gas-phase reaction Fe(dmae)2 → Fe(dmae) + dmae, dmae: 2-dimethylaminoethoxo | a collision-limit estimate on ωB97M-V//PBE0-D3(BJ) (remark: not checked against measurements; the functionals disagree widely; a ground state's spin is unsure) | log10 of the upper limit to the high-pressure-limit rate constant (s⁻¹) at 200 °C: -30.7 | log10 of the upper limit to the high-pressure-limit rate constant (s⁻¹) at 300 °C: -21.7 | log10 of the upper limit to the high-pressure-limit rate constant (s⁻¹) at 400 °C: -15.3
gas-phase reaction W(vtms)(CO)5 → W(vtms)(CO)4 + CO, vtms: vinyltrimethylsilane | a collision-limit estimate on r²SCAN-D4//PBE0-D3(BJ) (remark: not checked against measurements) | log10 of the upper limit to the high-pressure-limit rate constant (s⁻¹) at 200 °C: 1.4 | log10 of the upper limit to the high-pressure-limit rate constant (s⁻¹) at 300 °C: 4.3 | log10 of the upper limit to the high-pressure-limit rate constant (s⁻¹) at 400 °C: 6.3
gas-phase reaction InFCl2 → InCl2 + F | a collision-limit estimate on ωB97M-V//PBE0-D3(BJ) (remark: not checked against measurements) | log10 of the upper limit to the high-pressure-limit rate constant (s⁻¹) at 200 °C: -31.4 | log10 of the upper limit to the high-pressure-limit rate constant (s⁻¹) at 300 °C: -23.0 | log10 of the upper limit to the high-pressure-limit rate constant (s⁻¹) at 400 °C: -17.1
gas-phase reaction V(vinyl)Cl3 → VCl3 + vinyl | a collision-limit estimate on r²SCAN-D4//PBE0-D3(BJ) (remark: not checked against measurements) | log10 of the upper limit to the high-pressure-limit rate constant (s⁻¹) at 200 °C: -5.6 | log10 of the upper limit to the high-pressure-limit rate constant (s⁻¹) at 300 °C: -1.4 | log10 of the upper limit to the high-pressure-limit rate constant (s⁻¹) at 400 °C: 1.6
the gas-phase reaction BiPhCl2 → BiCl2 + Ph | a collision-limit estimate on ωB97M(2)//PBE0-D3(BJ) (remark: not checked against measurements) | log10 of the upper limit to the high-pressure-limit rate constant (s⁻¹) at 200 °C: -9.0 | log10 of the upper limit to the high-pressure-limit rate constant (s⁻¹) at 300 °C: -4.1 | log10 of the upper limit to the high-pressure-limit rate constant (s⁻¹) at 400 °C: -0.6
gas-phase reaction [AlH2(OtBu)]2 → 2 AlH2(OtBu) | a collision-limit estimate on PBE0-D3(BJ) (remark: not checked against measurements) | log10 of the upper limit to the high-pressure-limit rate constant (s⁻¹) at 200 °C: -7.9 | log10 of the upper limit to the high-pressure-limit rate constant (s⁻¹) at 300 °C: -2.8 | log10 of the upper limit to the high-pressure-limit rate constant (s⁻¹) at 400 °C: 0.7
gas-phase reaction InCl2(OAc) → InCl2 + OAc | a collision-limit estimate on PBE0-D3(BJ) (remark: not checked against measurements) | log10 of the upper limit to the high-pressure-limit rate constant (s⁻¹) at 200 °C: -21.1 | log10 of the upper limit to the high-pressure-limit rate constant (s⁻¹) at 300 °C: -14.0 | log10 of the upper limit to the high-pressure-limit rate constant (s⁻¹) at 400 °C: -9.0
the gas-phase reaction ZnMe(OMe) → ZnMe + OMe | a collision-limit estimate on PBE0-D3(BJ) (remark: not checked against measurements) | log10 of the upper limit to the high-pressure-limit rate constant (s⁻¹) at 200 °C: -19.9 | log10 of the upper limit to the high-pressure-limit rate constant (s⁻¹) at 300 °C: -13.3 | log10 of the upper limit to the high-pressure-limit rate constant (s⁻¹) at 400 °C: -8.7